Calculated properties

We ran r2SCAN+rVV10 on RuAl(110)/Ca-terminated orthorhombic perovskite-structured CaZrO3(010) and found that its interface distance d_int is 2.38 angstrom.
When In3ZrSn3O12 (P1) (spin polarization neglected) is calculated with r²SCAN, the density ρ is 6.94 g/cm3, the cohesive energy Ec is 5.03 eV/atom and the N(EF) is 0.092 per eV per atom.